DFT results

We ran ωB97M-V//r2SCAN+rVV10 on GaN(10$\bar{1}$0) with one NH$_2$ on each top Ga and one H on each top N, with adsorbed CH$_4$ (coverage 1.01 × 10¹⁴ cm⁻², molecular state) (remark: not checked against measurements) and found that its adsorption energy (negative if bound) is -0.17 eV.

When EtOH adsorbed on zinc-blende ZnS(110), with one H2S for each top Zn, a third of them split into SH and H (coverage 0.82 per nm², intact) is calculated with RPBE-D3//r2SCAN+rVV10 (remark: not checked against measurements), the adsorption energy (negative if bound) is -0.50 eV.

When Ti(CH$_3$)Cl$_3$ on Si-terminated C54 TiSi$_2$(111) with 17.6 preadsorbed Ti atoms per nm² (A = 1.36 nm²) is calculated with r2SCAN+rVV10//rev-vdW-DF2 (remark: the same calculation in rev-vdW-DF2 missed its lab check on clean surfaces; the program warned about an electronic state; it may split as it lands), the adsorption energy E$_{ads}$ (negative = bound) is -5.69 eV.

When GaEt3 adsorbed on fluorinated monoclinic ZrO2(-111), with 18.0 F per nm² (coverage 0.75 × 10¹⁴ cm⁻², molecular state) is calculated with RPBE-D3//r2SCAN+rVV10 (remark: not checked against measurements; the surface is metastable, as it has a lower form), the adsorption energy (negative if bound) is -0.54 eV.

We ran r2SCAN+rVV10//rev-vdW-DF2 on MoO$_2$I/Mo(111) (remark: the same calculation in rev-vdW-DF2 missed its lab check; a pose with a barely broken bond is lower; some starts fell apart, so it may be short-lived) and found that its adsorption energy E$_{ads}$ (negative = bound) is -7.62 eV and its reaction energy to form it from solid molybdenum and gaseous HI, H$_2$O and H$_2$ is -5.72 eV.

When B$_2$H$_6$ over fluorinated rutile SnO$_2$(110) bearing F at 4.7 nm⁻² in terminal and 4.7 nm⁻² in bridging sites (coverage 0.78 × 10¹⁴ cm⁻², molecular state) is calculated with RPBE-D3//r2SCAN+rVV10 (remark: not checked against measurements; depends on the slab's thickness; at best metastable, as a reacted form is lower in r2SCAN+rVV10), the adsorption energy (negative if bound) is -0.24 eV.

When EtOH adsorbed on α-cristobalite SiO2(101) with 4.9 OCH3 per nm² (coverage 0.61 × 10¹⁴ cm⁻², molecular state) is calculated with HSE06-D3//r2SCAN+rVV10 (remark: not checked against measurements; distant slab atoms move, so it may depend on the cell's size), the adsorption energy (negative if bound) is -0.45 eV.

We ran rev-vdW-DF2 on the HBr adsorbate on a tetragonal WSi$_2$(112) slab with Si termination and a pre-existing Br adlayer of 6.4 atoms nm⁻² (A = 1.24 nm²) (remark: this method missed its lab check on clean surfaces; the surface itself rearranges; the layer has a lower arrangement that the search missed) and found that its adsorption energy E$_{ads}$ (negative = bound) is -0.23 eV and its weakening of adsorption relative to the clean surface (positive if weaker) is 0.07 eV.